Relaxed structures from a DFT study of Be on Ga's site at the perfect screw dislocation in GaAs (F-43m)

They can include metastable forms and reference structures, such as a clean host or a free molecule. Learned potentials proposed many of the starting structures, and made any amorphous part.

The defect in the dipole's cell (As288BeGa287, charge +1), relaxed in r2SCAN:
576
Lattice="21.2493 -19.6576 2.0034 20.655 19.6576 -2.0062 0 0 16.0337" pbc="T T T"
Ga 30.114 10.223 -0.979
As 27.787 9.439 -0.768
Ga 13.835 6.894 -0.679
As 13.841 9.347 -0.745
As 25.473 6.181 -0.589
Ga 16.153 10.18 -0.594
Ga 23.125 10.259 -0.581
Ga 25.431 13.555 -0.601
As 18.509 6.125 -0.513
Ga 20.821 6.965 -0.503
As 20.811 9.421 -0.538
As 16.154 12.635 -0.548
As 23.115 12.717 -0.511
Ga 18.46 13.478 -0.467
Ga 18.536 3.672 -0.371
As 18.44 15.932 -0.308
Ga 20.736 16.787 -0.289
Ga 40.71 0.402 0.029
As 20.652 19.237 -0.021
Ga 33.772 0.295 0.114
Ga 5.783 0.484 0.114
As 25.711 -3.634 0.372
Ga 14.117 -2.955 0.383
Ga 28.034 -2.8 0.444
As 5.683 2.925 0.388
As 31.613 -0.721 0.531
Ga 35.975 3.61 0.45
As 33.672 2.746 0.623
Ga 7.997 3.701 0.622
As 11.849 -3.883 0.693
As 8.006 6.167 0.735
As 30.425 -6.937 0.844
Ga 11.811 -6.3 0.773
Ga 31.307 6.924 0.891
As 10.338 9.401 0.985
As 31.294 9.388 0.973
As 9.46 -6.977 1.116
Ga 10.325 6.943 1.065
Ga 28.966 3.698 1.246
As 28.977 6.153 1.174
Ga 12.676 10.145 1.236
Ga 32.759 -6.209 1.251
As 12.72 2.787 1.328
Ga 26.621 10.271 1.271
As 32.752 -3.771 1.351
As 15.014 6.092 1.371
Ga 24.305 6.994 1.426
As 17.323 9.379 1.426
As 24.298 9.452 1.405
As 26.617 12.735 1.354
Ga 7.037 -2.768 1.527
As 26.654 2.91 1.537
Ga 15.024 3.634 1.516
As 21.991 6.157 1.507
Ga 17.328 6.922 1.47
Ga 19.635 10.217 1.47
As 19.624 12.673 1.531
Ga 14.993 13.435 1.457
Ga 21.933 13.515 1.519
As 4.737 -3.641 1.584
Ga 35.043 -2.941 1.649
Ga 22.013 3.702 1.642
As 10.705 -0.566 1.66
As 19.709 2.853 1.667
As 21.897 15.969 1.688
Ga 12.938 0.371 1.915
Ga 26.741 0.47 1.89
As 17.499 -0.45 2.017
As 24.441 -0.382 1.96
Ga 2.275 0.44 2.006
Ga 19.792 0.404 1.957
As 35.015 -0.489 2.053
As 6.951 -0.332 2.098
Ga 37.289 0.367 2.082
As 20.001 -16.804 2.303
Ga 22.303 -15.95 2.313
As 22.213 -3.677 2.282
Ga 17.567 -2.904 2.273
Ga 24.521 -2.827 2.321
As 22.284 -13.494 2.45
As 19.931 -6.979 2.443
Ga 22.243 -6.135 2.445
As 15.267 -3.751 2.403
As 37.18 2.816 2.405
Ga 4.529 3.735 2.41
Ga 17.627 -12.741 2.5
Ga 24.595 -12.655 2.52
As 17.625 -10.281 2.548
As 24.598 -10.194 2.549
Ga 19.938 -9.439 2.496
Ga 15.278 -6.209 2.542
As 15.314 -13.583 2.601
As 26.923 -6.89 2.601
As 29.276 -3.603 2.596
Ga 10.607 -2.914 2.612
Ga 26.911 -9.347 2.68
As 9.169 3.015 2.724
Ga 32.463 3.583 2.738
Ga 12.967 -9.488 2.759
As 12.968 -7.035 2.773
Ga 29.256 -6.073 2.782
As 32.47 6.06 2.834
Ga 30.118 10.235 3.026
Ga 9.068 0.609 3.07
As 11.519 6.109 3.137
As 33.943 -7.076 3.249
Ga 8.289 -6.104 3.183
As 30.148 2.778 3.161
Ga 11.516 3.642 3.231
Ga 27.802 6.975 3.218
As 27.792 9.438 3.235
Ga 31.585 -2.881 3.339
Ga 13.841 6.905 3.344
As 13.838 9.36 3.287
As 8.311 -3.631 3.361
As 25.475 6.182 3.417
Ga 16.154 10.181 3.422
Ga 23.12 10.252 3.427
Ga 25.426 13.546 3.399
Ga 25.488 3.729 3.547
As 18.5 6.115 3.496
Ga 20.813 6.957 3.505
As 20.806 9.414 3.471
As 16.151 12.636 3.474
As 23.111 12.709 3.495
Ga 18.458 13.478 3.55
As 36.242 -3.771 3.62
Ga 3.541 -2.832 3.649
As 16.212 2.814 3.58
Ga 18.523 3.658 3.638
Ga 38.532 -2.913 3.726
Be 29.919 0.666 3.742
As 23.183 2.887 3.66
As 18.432 15.933 3.716
Ga 20.728 16.79 3.731
As 27.963 -0.319 3.932
Ga 23.255 0.436 3.923
As 38.502 -0.462 4.016
As 3.379 -0.392 3.997
As 20.97 -0.421 3.97
Ga 16.257 0.374 3.962
Ga 40.774 0.403 4.034
As 20.649 19.239 4.028
As 13.93 -0.48 4.066
Ga 5.646 0.443 4.078
Ga 33.898 0.358 4.12
As 23.477 -16.768 4.294
Ga 18.827 -15.993 4.341
As 18.737 -3.724 4.288
Ga 21.038 -2.872 4.254
Ga 18.761 -6.182 4.441
As 25.713 -3.627 4.385
Ga 14.073 -2.927 4.389
As 31.642 -0.548 4.386
As 5.705 2.912 4.399
As 18.807 -13.536 4.484
As 25.761 -13.468 4.531
Ga 21.117 -12.691 4.463
As 21.111 -10.233 4.503
Ga 23.425 -9.391 4.537
As 16.452 -7.024 4.53
As 23.421 -6.931 4.474
Ga 28.026 -2.766 4.464
Ga 35.991 3.631 4.466
Ga 14.137 -12.782 4.648
Ga 16.453 -9.483 4.568
Ga 25.738 -6.088 4.563
Ga 28.073 -12.645 4.701
As 14.142 -10.324 4.715
As 28.079 -10.192 4.706
As 11.741 -3.665 4.677
As 33.69 2.783 4.651
Ga 7.992 3.839 4.682
Ga 11.758 -6.152 4.772
As 7.985 6.261 4.758
Ga 30.406 -9.414 4.937
As 30.419 -6.959 4.851
Ga 31.291 6.923 4.889
As 10.338 9.419 4.996
As 31.29 9.388 4.975
As 9.451 -6.956 5.128
Ga 10.33 6.962 5.072
Ga 32.77 -6.287 5.219
Ga 28.976 3.664 5.221
As 28.97 6.132 5.181
As 32.806 -3.872 5.287
Ga 12.665 10.186 5.263
Ga 26.612 10.274 5.268
As 12.714 2.737 5.368
As 15.009 6.074 5.388
Ga 24.302 6.989 5.432
As 17.322 9.374 5.438
As 24.295 9.446 5.41
As 26.603 12.73 5.359
Ga 7.055 -2.809 5.502
As 26.648 2.909 5.55
Ga 15.021 3.609 5.538
As 21.988 6.155 5.512
Ga 17.324 6.914 5.482
Ga 19.636 10.215 5.48
As 19.629 12.673 5.542
Ga 14.979 13.444 5.474
Ga 21.939 13.518 5.527
As 4.742 -3.656 5.585
Ga 35.075 -2.965 5.63
Ga 22.011 3.7 5.647
Ga 9.03 0.56 5.678
As 19.707 2.852 5.67
As 21.908 15.975 5.696
Ga 26.678 0.46 5.844
Ga 19.784 0.401 5.926
As 17.5 -0.459 5.959
As 35.134 -0.517 5.999
As 6.822 -0.387 6.03
As 24.391 -0.388 5.964
Ga 12.841 0.33 6.131
Ga 2.281 0.441 6.065
Ga 37.373 0.368 6.056
As 20.012 -16.806 6.31
Ga 22.309 -15.955 6.318
As 22.205 -3.682 6.294
Ga 17.559 -2.909 6.266
Ga 24.508 -2.83 6.329
As 15.26 -3.759 6.382
As 37.195 2.808 6.406
Ga 4.528 3.735 6.394
As 22.289 -13.499 6.458
Ga 17.631 -12.733 6.51
Ga 24.599 -12.657 6.53
Ga 19.938 -9.437 6.508
As 19.928 -6.979 6.456
Ga 15.276 -6.216 6.536
Ga 22.239 -6.138 6.456
As 15.321 -13.569 6.62
As 17.625 -10.275 6.562
As 24.592 -10.202 6.557
As 26.904 -6.922 6.606
As 29.236 -3.656 6.591
Ga 12.961 -9.488 6.732
Ga 26.909 -9.379 6.683
As 12.959 -7.031 6.72
As 9.164 2.876 6.658
Ga 29.227 -6.11 6.784
Ga 10.606 -3.016 6.823
Ga 32.437 3.626 6.763
As 32.463 6.096 6.842
As 31.659 -0.615 6.925
Ga 30.111 10.228 7.031
As 10.689 -0.589 7.081
As 11.504 6.109 7.141
Ga 8.269 -6.112 7.2
Ga 31.581 -3.036 7.188
As 30.11 2.868 7.23
Ga 11.473 3.646 7.206
Ga 27.782 7.002 7.199
As 27.781 9.453 7.23
As 33.912 -7.022 7.29
Ga 13.832 6.903 7.349
As 13.834 9.361 7.292
As 8.269 -3.653 7.399
As 25.469 6.179 7.422
Ga 16.151 10.184 7.43
Ga 23.127 10.258 7.433
Ga 25.433 13.555 7.41
As 18.511 6.123 7.506
Ga 20.822 6.962 7.513
As 20.813 9.419 7.48
As 16.145 12.639 7.483
As 23.117 12.716 7.505
As 36.212 -3.764 7.646
As 16.238 2.815 7.596
Ga 18.536 3.669 7.646
Ga 25.488 3.724 7.562
Ga 18.454 13.479 7.556
Ga 38.505 -2.91 7.744
Ga 3.555 -2.824 7.653
As 23.176 2.889 7.668
As 18.425 15.933 7.722
Ga 20.723 16.785 7.736
As 27.751 -0.404 7.908
Ga 33.797 0.299 7.922
Ga 23.208 0.438 7.927
As 3.479 -0.38 8.023
As 20.918 -0.418 7.978
Ga 16.424 0.378 7.962
As 20.634 19.234 8.021
As 14.182 -0.503 8.051
As 38.437 -0.463 8.064
Ga 40.716 0.398 8.065
Ga 5.783 0.486 8.138
Ga 29.954 0.57 8.224
As 23.474 -16.764 8.309
Ga 18.835 -15.992 8.348
As 18.72 -3.718 8.295
Ga 21.022 -2.869 8.261
As 25.688 -3.656 8.388
Ga 14.118 -2.954 8.398
As 5.684 2.928 8.408
As 18.81 -13.538 8.489
As 25.764 -13.466 8.544
Ga 21.118 -12.696 8.469
As 21.109 -10.24 8.51
Ga 23.421 -9.401 8.547
As 16.44 -7.013 8.541
As 23.41 -6.945 8.483
Ga 18.752 -6.176 8.45
Ga 28.001 -2.816 8.479
Ga 35.966 3.601 8.457
Ga 16.447 -9.473 8.579
Ga 25.724 -6.109 8.571
As 33.66 2.728 8.622
Ga 7.999 3.705 8.642
Ga 14.131 -12.751 8.656
Ga 28.07 -12.624 8.746
As 14.127 -10.286 8.722
As 28.076 -10.175 8.733
As 11.85 -3.881 8.708
Ga 11.811 -6.299 8.788
As 8.007 6.173 8.754
As 30.404 -6.942 8.861
Ga 31.294 6.954 8.903
Ga 30.408 -9.401 8.953
As 10.334 9.415 9.006
As 31.295 9.412 8.988
As 9.46 -6.973 9.128
Ga 10.327 6.953 9.084
Ga 32.712 -6.145 9.241
Ga 28.959 3.828 9.219
As 28.945 6.252 9.185
As 32.687 -3.678 9.333
As 12.722 2.788 9.346
Ga 12.656 10.211 9.252
Ga 26.62 10.279 9.279
As 15.017 6.092 9.389
Ga 24.306 6.997 9.437
As 17.325 9.38 9.446
As 24.3 9.454 9.419
As 26.619 12.74 9.366
Ga 7.04 -2.768 9.543
As 26.667 2.903 9.547
Ga 15.026 3.634 9.534
As 21.993 6.157 9.523
Ga 17.331 6.923 9.489
Ga 19.638 10.217 9.487
As 19.625 12.673 9.548
Ga 14.968 13.469 9.473
Ga 21.934 13.513 9.536
As 4.74 -3.641 9.6
Ga 35.012 -2.922 9.633
As 10.708 -0.565 9.676
As 19.708 2.852 9.684
Ga 22.011 3.7 9.659
As 21.897 15.967 9.705
Ga 12.942 0.371 9.932
Ga 26.607 0.431 9.875
As 17.493 -0.451 10.035
As 34.851 -0.489 10.003
As 24.333 -0.393 9.97
Ga 2.262 0.438 10.038
Ga 19.783 0.404 9.976
As 6.955 -0.331 10.117
Ga 37.174 0.357 10.065
As 20.005 -16.807 10.324
Ga 22.306 -15.952 10.332
As 22.195 -3.688 10.297
Ga 17.567 -2.905 10.29
Ga 24.496 -2.833 10.332
As 15.267 -3.749 10.42
As 37.159 2.806 10.414
Ga 4.528 3.736 10.43
As 22.284 -13.497 10.468
Ga 17.623 -12.747 10.514
Ga 24.594 -12.657 10.539
Ga 19.933 -9.444 10.514
As 19.924 -6.985 10.461
Ga 22.234 -6.143 10.464
As 15.31 -13.588 10.612
As 17.621 -10.285 10.565
As 24.594 -10.198 10.567
As 26.91 -6.898 10.62
Ga 15.279 -6.205 10.558
As 29.255 -3.615 10.598
Ga 10.61 -2.913 10.629
Ga 26.906 -9.352 10.699
Ga 30.113 0.576 10.731
As 9.171 3.017 10.741
Ga 32.471 3.645 10.741
Ga 12.969 -9.477 10.775
As 12.97 -7.026 10.789
Ga 29.235 -6.074 10.8
As 32.484 6.108 10.839
Ga 30.12 10.247 11.045
Ga 9.072 0.611 11.086
Ga 8.292 -6.102 11.198
As 30.128 2.989 11.158
Ga 11.518 3.646 11.247
As 11.52 6.114 11.153
Ga 27.782 7.028 11.236
As 33.897 -6.987 11.27
Ga 31.533 -2.773 11.327
As 13.834 9.38 11.286
As 27.785 9.477 11.257
As 8.314 -3.63 11.377
As 25.472 6.191 11.432
Ga 13.839 6.92 11.351
Ga 16.151 10.197 11.433
Ga 23.125 10.251 11.444
Ga 25.431 13.541 11.417
Ga 25.489 3.734 11.533
As 18.505 6.113 11.513
Ga 20.818 6.956 11.522
As 20.81 9.413 11.487
As 16.142 12.653 11.48
As 23.115 12.708 11.511
As 36.187 -3.736 11.638
As 16.215 2.812 11.597
Ga 18.452 13.487 11.56
Ga 38.488 -2.901 11.742
Ga 3.542 -2.837 11.666
As 23.184 2.892 11.677
Ga 18.526 3.657 11.657
As 18.419 15.942 11.72
Ga 20.718 16.79 11.741
As 27.931 -0.301 11.832
As 38.388 -0.452 12.032
As 3.382 -0.396 12.016
As 20.951 -0.42 11.999
Ga 16.262 0.373 11.984
Ga 23.226 0.441 11.954
As 20.627 19.24 12.025
As 13.934 -0.478 12.085
Ga 33.677 0.28 12.132
Ga 5.648 0.442 12.095
Ga 40.694 0.397 12.053
As 23.474 -16.769 12.315
As 18.736 -3.723 12.308
Ga 21.036 -2.871 12.274
Ga 18.813 -16.003 12.354
As 25.701 -3.626 12.392
Ga 14.076 -2.925 12.407
Ga 28 -2.73 12.438
As 31.431 -0.567 12.364
As 5.705 2.911 12.416
As 18.8 -13.544 12.498
As 25.762 -13.466 12.55
Ga 21.111 -12.697 12.48
As 21.107 -10.237 12.52
As 16.455 -7.018 12.548
As 23.417 -6.933 12.492
Ga 18.763 -6.179 12.46
Ga 35.968 3.615 12.474
Ga 16.46 -9.475 12.586
Ga 23.421 -9.393 12.555
Ga 25.734 -6.085 12.582
As 33.67 2.749 12.63
Ga 14.15 -12.761 12.659
Ga 28.074 -12.638 12.721
As 14.15 -10.308 12.73
As 28.081 -10.184 12.725
As 11.743 -3.66 12.695
Ga 7.993 3.84 12.7
Ga 11.761 -6.146 12.79
As 7.986 6.263 12.775
As 30.418 -6.934 12.868
Ga 31.304 6.938 12.907
Ga 30.406 -9.392 12.958
As 10.339 9.425 13.011
As 31.296 9.4 12.994
As 9.454 -6.946 13.148
Ga 10.331 6.967 13.087
Ga 28.945 3.751 13.201
As 28.964 6.197 13.192
Ga 32.742 -6.17 13.267
Ga 12.666 10.196 13.265
Ga 26.613 10.274 13.303
As 32.73 -3.728 13.351
As 12.715 2.737 13.383
As 15.01 6.075 13.392
Ga 24.304 6.991 13.45
As 17.323 9.377 13.446
As 24.296 9.448 13.432
As 26.604 12.73 13.386
Ga 7.059 -2.811 13.517
As 26.649 2.931 13.548
As 21.991 6.156 13.533
Ga 17.325 6.917 13.494
Ga 19.637 10.217 13.492
As 19.629 12.676 13.549
Ga 14.979 13.461 13.485
Ga 21.94 13.518 13.54
As 4.746 -3.66 13.601
Ga 15.022 3.61 13.55
Ga 35.026 -2.922 13.668
Ga 9.033 0.559 13.692
As 19.711 2.852 13.691
Ga 22.014 3.701 13.664
As 21.909 15.976 13.703
Ga 26.713 0.482 13.796
As 17.504 -0.456 13.987
As 6.827 -0.389 14.045
As 24.421 -0.376 13.968
Ga 19.79 0.402 13.962
As 34.956 -0.483 14.067
Ga 12.842 0.331 14.149
Ga 2.267 0.439 14.071
Ga 37.238 0.36 14.097
As 19.993 -16.809 14.327
Ga 22.297 -15.96 14.335
As 22.212 -3.675 14.313
Ga 17.562 -2.906 14.287
Ga 24.517 -2.82 14.342
As 15.263 -3.756 14.402
As 37.17 2.809 14.425
Ga 4.525 3.734 14.409
As 22.285 -13.501 14.474
Ga 17.626 -12.739 14.526
Ga 24.597 -12.654 14.548
Ga 19.938 -9.437 14.525
As 19.931 -6.977 14.475
Ga 22.243 -6.133 14.474
As 15.314 -13.578 14.631
As 17.625 -10.278 14.578
As 24.596 -10.196 14.574
As 26.922 -6.902 14.624
Ga 15.279 -6.212 14.554
As 29.262 -3.602 14.586
Ga 12.967 -9.48 14.75
Ga 26.915 -9.364 14.701
As 12.962 -7.024 14.738
As 9.164 2.874 14.673
Ga 32.52 3.625 14.732
Ga 29.247 -6.065 14.804
Ga 10.606 -3.015 14.842
As 32.48 6.094 14.853
As 10.689 -0.589 15.099
Ga 8.27 -6.112 15.222
As 30.153 2.96 15.151
Ga 11.473 3.644 15.221
As 11.504 6.107 15.154
Ga 27.795 6.983 15.245
As 33.917 -7.013 15.289
Ga 31.557 -2.847 15.329
As 8.269 -3.653 15.418
Ga 30.02 0.581 15.472
As 16.238 2.818 15.611
Ga 25.487 3.727 15.563
As 36.21 -3.746 15.657
Ga 3.557 -2.827 15.665
As 23.183 2.888 15.687
Ga 38.505 -2.903 15.756
As 27.824 -0.366 15.883
As 3.48 -0.381 16.025
As 20.957 -0.411 16.006
Ga 16.421 0.381 15.983
Ga 23.264 0.437 15.955
As 14.181 -0.503 16.07
As 38.428 -0.455 16.057
As 23.468 -16.766 16.323
As 18.729 -3.713 16.314
Ga 21.032 -2.863 16.281
Ga 18.817 -15.996 16.365
As 18.805 -13.54 16.507
Ga 21.114 -12.695 16.486
As 21.112 -10.237 16.527
As 23.422 -6.934 16.5
Ga 18.756 -6.171 16.468
As 25.763 -13.467 16.56
Ga 16.452 -9.469 16.595
Ga 23.425 -9.393 16.563
As 16.445 -7.01 16.558
Ga 25.739 -6.093 16.585
Ga 14.143 -12.746 16.671
As 14.132 -10.283 16.739
As 28.079 -10.174 16.748
Ga 28.069 -12.624 16.762
Ga 30.409 -9.397 16.968
